- tetragonal AgIn4AlTe8 (space group P-42m): r2SCAN+rVV10 isochoric specific heat at 298 K 0.209 J/(g K)
- trigonal NaLiNb2Se4 (space group P-3m1): DFT-r2SCAN isochoric specific heat at 298 K 0.347 J/(g K)
- tetragonal Ag2CdSiS4 (space group I-42m): DFT-r2SCAN isochoric specific heat at 298 K 0.369 J/(g K)
- TlErS2 (space group R-3m): r2SCAN+rVV10 isochoric specific heat at 298 K 0.217 J/(g K)
- rhombohedral GaAl2VO6 (space group R3): r2SCAN+U isochoric specific heat at 298 K 0.638 J/(g K)
- monoclinic K2PdF4 (space group C2/m): DFT-r2SCAN isochoric specific heat at 298 K 0.594 J/(g K)
- tetragonal AuGaSe2 (space group I-42m): r2SCAN+rVV10 isochoric specific heat at 298 K 0.224 J/(g K)
- Gd2SiO5 (space group P21/c): DFT-r2SCAN isochoric specific heat at 298 K 0.347 J/(g K)
- monoclinic AgInTeSe (space group Cc): r2SCAN+rVV10 isochoric specific heat at 298 K 0.225 J/(g K)
- AmAsO4 (space group I41/a): DFT-r2SCAN isochoric specific heat at 298 K 0.292 J/(g K)
- Rb2CN2 (space group C2/m): DFT-r2SCAN isochoric specific heat at 298 K 0.458 J/(g K)
- triclinic MgTaV2O6 (space group P1): r2SCAN+U isochoric specific heat at 298 K 0.465 J/(g K)
- monoclinic Ba6PdSe5 (space group C2/m): r2SCAN+rVV10 isochoric specific heat at 298 K 0.222 J/(g K)
- monoclinic MnAsO4 (space group P21/c): r2SCAN+U isochoric specific heat at 298 K 0.549 J/(g K)
- CuFeV2O7 (space group C2): r2SCAN+U isochoric specific heat at 298 K 0.621 J/(g K)
- monoclinic C4H9CuNO3 (space group P21/c): r2SCAN+rVV10 isochoric specific heat at 298 K 0.936 J/(g K)
- PdGaF6 (space group P-1): DFT-r2SCAN isochoric specific heat at 298 K 0.567 J/(g K)
- orthorhombic La3MoO7 (space group P212121): r2SCAN+U isochoric specific heat at 298 K 0.361 J/(g K)
- monoclinic AlIrBr6 (space group C2): r2SCAN+rVV10 isochoric specific heat at 298 K 0.270 J/(g K)
- hexagonal Cs2Mo3O9(SeO3) (space group P63): DFT-r2SCAN isochoric specific heat at 298 K 0.412 J/(g K)
- tetragonal CaHfV2O8 (space group I-4m2): DFT-r2SCAN isochoric specific heat at 298 K 0.488 J/(g K)
- monazite-type YPO4: DFT-r2SCAN isochoric specific heat at 298 K 0.537 J/(g K)
- rhombohedral CaFe2Sb2(PO4)6 (space group R-3): r2SCAN+U isochoric specific heat at 298 K 0.585 J/(g K)
- AgCu2PS4 (space group I-42m): DFT-r2SCAN isochoric specific heat at 298 K 0.450 J/(g K)